Simulation summary

crystal & symmetry & case & method & remark & result \\
\hline
YScAlN3 & Cm & - & DD-r²SCANH & - & calculated Eg 1.91 eV \\
triclinic Al₂Fe₃Si₃ & P1̄ & Mo_Al (13-fold site), sublattice concentration 1/8 & LDA & doubtful: the moment doesn't fit the electron count, so bands are partly filled on this k-mesh & calculated energy of the lowest unoccupied state relative to the highest occupied state 0.000 eV \\
hexagonal Zn₃Pd₂PtZr₃ (101̄0) & P6̄2m & 18.5 Å thick film & LDA & - & vacuum work function 3.66 eV \\
rhombohedral Bi₃Mg₃Ca & R3̄ & neutral V_Mg, 28-atom supercell, elemental reference states & r²SCAN & doubtful: it includes the strain energy of another functional's geometry & energy of formation 1.46 eV \\
L12 Pt₃Co & - & Be_Co, sublattice concentration 1/8 & MACE-MPA-0 (machine-learned potential) & - & substitution energy -0.84 eV \\
tetragonal ZrBa₂S₂Te₂ & I4/mmm & neutral Teᵢ, 35 atoms per supercell & PBEsol & - & calculated energy of the lowest unoccupied state relative to the highest occupied state 0.068 eV \\
tetragonal Ta₂TiSi₂ & P4/mbm & - & HSE12 & - & density of electronic states g(E) within roughly 0.4 eV on either side of the Fermi level 0.199 states/eV per atom \\
Ni6AgS8 & R-3 & Br substituting for S (next to 1 Ag and 3 Ni), 1 in 16 & PBEsol & - & substitution energy 0.29 eV \\